vacuum-separated HfO₂ (001) slab containing 6 cation planes and constructed from the non-centrosymmetric orthorhombic structure (space group Pca2_1), polar c direction, ε∥ = -1.5% (biaxial), both faces bare, their signs taken from the polarization as cut; PBEsol on r²SCAN+rVV10 geometries (remark: not checked against measurements; the film left that phase as it relaxed, and what it became depends on the search); (E_slab − N·E_bulk)/(2A), with E_bulk at the same strain as the slab: 1.495 J/m²; E − E_bulk(monoclinic P21/c, unstrained): 479.3 meV per cation; electron potential energy in vacuum outside the positive polar surface minus that outside the negative one: 0.00 eV
vacuum-separated Hf₀.₅Zr₀.₅O₂ (011) slab containing 8 cation planes and constructed from the non-centrosymmetric orthorhombic structure (space group Pca2_1), 1×2 slab, polar along c, layer-by-layer Hf/Zr ordering, each 75 Å² cell carrying 1 added OH⁻ on its positive face and as many H⁺ on its negative face; LDA on r²SCAN+rVV10 geometries (remark: not checked against measurements; includes the effect of the field from its faces' net charge); surface excess energy per unit area relative to the parent crystal and gaseous H₂O at 0 K, averaged over both sides: 1.558 J/m²; ΔE vs. bulk m-phase (P21/c) and free H₂O at 0 K: 498.9 meV per cation
vacuum-separated ZrO₂ (001) slab containing 6 cation planes and constructed from the non-centrosymmetric orthorhombic structure (space group Pca2_1), polar axis ∥ c, HCl coverage of 1 per 27 Å² cell on each face, face signs from as-cut P; one-shot HSE06 on r²SCAN+rVV10 orbitals and geometries (remark: not checked against measurements; the film left that phase as it relaxed, and what it became depends on the search); surface excess energy per unit area relative to the parent crystal and gaseous HCl at 0 K, averaged over both sides: 0.541 J/m²; ΔE vs. bulk m-phase (P21/c) and free HCl at 0 K: 212.7 meV per cation